First-principles data

G₀W₀@r²SCAN gives ordered Cs0.5Rb0.5Br (R-3m) an offset of the lowest direct bandgap above the fundamental bandgap in one-shot GW before excitonic corrections of 0.00 eV.